DFT results

formula; space group; system; theory; remark; result
amorphous oxide with a metal composition of In:Ga:Zn = 1:2:1; -; "O atom (bonded to 1 In and 2 Ga; 2.59 Å from the defect) at an O vacancy with one H 3.9 Å away (charge -1; as H on metal; the missing O was bonded to 2 Ga and 1 Zn; the metals nearest to the vacant site are Ga at 1.3 Å, Ga at 2.1 Å, In at 2.1 Å, Ga at 3.3 Å and Ga at 3.4 Å)"; LAK on r2SCAN geometries; "such values missed their lab check; a learned potential made the glass; metals trap two of the electrons, and in HSE06 such forms are almost never as stable as charge +1"; quadrupole coupling C_Q of ¹⁷O 4.95 MHz
loss of one H atom from adsorbed N2H4 to the Rh(111) surface, leaving NH2NH* and H*, at a fluorine precoverage of 11.9 atoms per nm²; -; 1.01 nm² surface supercell; harmonic transition-state theory on r2SCAN+rVV10//rev-vdW-DF2; "the same calculation in rev-vdW-DF2 missed its lab check on clean surfaces' barriers; a lower path, on which other bonds change too, may exist; the slab's lower magnetic state isn't used"; "log10 of the forward rate constant in s⁻¹ (200 °C) -10.4; log10 of the forward rate constant in s⁻¹ (300 °C) -6.1; log10 of the forward rate constant in s⁻¹ (400 °C) -3.2; log10 of the backward rate constant in s⁻¹ (300 °C, per site at unit coverages) 2.6"
conversion of adsorbed dicarbonyl(cyclopentadienyl)ethylruthenium to Ru(CH3CH)Cp(CO)2* + H* on Ru(10-15) precovered by 8.9 CO per nm²; -; 1.69 nm² surface supercell; optB88-vdW//rev-vdW-DF2; "the same calculation in rev-vdW-DF2 missed its lab check on clean surfaces' barriers; it binds differently on the clean surface"; energy of the transition state less that on the clean surface, both relative to the gas 0.70 eV
Ta2O5 (amorphous); -; reaction Ta-O + CH3OH → Ta-OCH3 + H-O of one molecule with one Ta-O bond, scission of a representative 2.11 Å bond, with 6 O around the attacked tantalum and 3 Ta around the leaving oxygen, whose other bonds lie 104° and 127° from it; transition-state theory on r2SCAN+rVV10; "not checked against measurements; a learned potential made the glass; other bonds change too; may be several orders of magnitude too high; the search is unsure in glasses with a metal; the attacked bond doesn't fully break; no tunnelling or back reaction"; log10 of the rate constant in s⁻¹ (once the molecule is beside the bond, 25 °C) 2.7
Ni2Al3; P-3m1; interstitial He diffusion, highest-energy TS for 3D migration, He coordination: 2 Ni + 1 Al; r2SCAN; -; "vibrational energy ħω of He in the fixed host (lower of two modes across the path) 56 meV; vibrational energy ħω of He in the fixed host (higher of two modes across the path) 81 meV"
amorphous In2O3; -; In atom (bonded to 5 O at 2.08 to 2.19 Å), defect-free, quenched sample 6; LAK on r2SCAN geometries; "such values missed their lab check, which had only other elements; a learned potential made the glass"; quadrupole coupling C_Q of ¹¹⁵In 254 MHz
Cu2Al3; P-3m1; Cl at a vacancy of Cu near Cu on Al's site, replacing a single Al atom at Wyckoff position 2d; PBEsol + defect scattering theory; not checked against measurements; residual resistivity in the dilute limit (averaged over directions) 29.1 μΩ cm per at.%
IGZO; P2/m; Li(Zn)–Sn(Ga) center, Ga/Zn row ordering, +1 charge state, spin-1/2, near-C1 symmetry; PBEsol on HSE06 geometries; -; "net spin on all the Ga atoms -0.01 electrons; net spin on all the In atoms 0.00 electrons; net spin on all the Li atoms 0.00 electrons; net spin on all the O atoms 0.94 electrons; net spin on all the Sn atoms 0.00 electrons; net spin on all the Zn atoms 0.07 electrons"